C2H6 adsorption on clean Ia-3 Y2O3(111) (intact molecule, surface coverage 0.52 nm^-2) was studied in r2SCAN+rVV10, where its shortest H(adsorbate)-Y(surface) bond length equals 2.64 angstrom, its largest adsorption-induced change in C-H bond length equals 0.008 angstrom and its largest-magnitude change in C-C bond length on adsorption (signed) equals 0.001 angstrom.